| formula | space group | theory | energy relative to competing phases [meV/atom] |
|---|---|---|---|
| ZnGaSi2P4 | C2, monoclinic | r2SCAN+rVV10 | 26 |
| Mg2IrO4 | Imma, orthorhombic | r²SCAN | 78 |